{"formula": "BeOsW₆", "sg": "Pm-3", "xc": "r2SCAN", "formation enthalpy [eV atom⁻¹]": 0.13}
{"formula": "TlCuHgTe2", "sg": "Pnma", "xc": "r2SCAN+rVV10", "G [GPa]": 9, "Young's modulus [GPa]": 24}